Simulation summary

- low-density amorphous InGaZnO4 (4.75 g/cm³), Ga atom (bonded to 4 O; 3.74 Å from the defect) at interstitial H (charge -1; as a hydroxyl; nearest metals Zn at 2.4 Å, In at 2.7 Å, In at 2.8 Å, Zn at 2.9 Å and In at 2.9 Å): r2SCAN (remark: not checked against measurements; a learned potential made the glass; metals trap two of the electrons, and in HSE06 such forms are almost never as stable as charge +1; includes a lasting rearrangement of the glass; without the cell's charged background, about 0.2 eV higher per unit of positive charge; with the core hole its sign may differ) initial-state Ga 1s binding-energy shift (relative to its element's mean in the defect-free film) 0.04 eV, initial-state Ga 1s binding-energy shift (relative to the same atom without the defect) -0.19 eV